We ran GGA-PBE on CdZnV2O7 [C2] and found that its average distance from V to its 4 nearest neighbors is 1.727 Å.
We ran r²SCAN+D3(BJ) on W2V2S5Te3 [Cm] and found that its average distance from V to its 4 nearest neighbors is 2.355 Å.
When W2TiVS5Te3 [Cm] is calculated with r²SCAN+D3(BJ), the average distance from V to its 4 nearest neighbors is 2.359 Å and the average distance from Ti to its 4 nearest neighbors is 2.407 Å.